First-principles data

Within HSE06 hybrid DFT, ordered In0.6Al0.4P0.2Sb0.8 (space group C2, No. 5) (+1.5% biaxial strain parallel to (001)) is found to have a maximum distance from Sb to its first-shell neighbors of 2.853 Å and an ε⊥ (normal to the (001) plane) of -1.185 %. Within r2SCAN meta-GGA, As3 B4 Ga1 P1 Sb1 (space group P1, No. 1) (+1% biaxial strain parallel to (100)) is found to have a maximum distance from Sb to its first-shell neighbors of 2.309 Å and an ε⊥ (normal to the (100) plane) of -0.382 %. Al2 As1 Ga4 Sb5 (space group C2, No. 5) (+0.5% biaxial strain parallel to (001)) was studied in HSE06 hybrid DFT, where its maximum distance from Sb to its first-shell neighbors equals 2.676 Å and its ε⊥ (normal to the (001) plane) equals -0.347 %. ordered CrSb0.25P1.75 (space group P1, No. 1) was studied in r2SCAN meta-GGA, where its maximum distance from Sb to its first-shell neighbors equals 2.684 Å. AuSn4InSb4 (space group P2) (-1% uniaxial strain along [001]) was studied in DFT (PBEsol), where its maximum distance from Sb to its first-shell neighbors equals 3.610 Å. Within HSE06 hybrid DFT, ordered Hf1.5Zr0.5Ni2GaSb (space group C2, No. 5) (uniaxially strained by +2.4% along [001]) is found to have a maximum distance from Sb to its first-shell neighbors of 2.591 Å and a ⟨ε⊥⟩ of -0.549 %. Pb4 S13 Sb6 (space group P1, No. 1) (at p = 1 GPa) was studied in r2SCAN+rVV10, where its maximum distance from Sb to its first-shell neighbors equals 3.367 Å and its ΔV/V0 equals -2.651 %. Within HSE06 hybrid DFT, Bi1 Fe2 O8 Sb1 (space group Immm, No. 71) is found to have a maximum distance from Sb to its first-shell neighbors of 1.997 Å.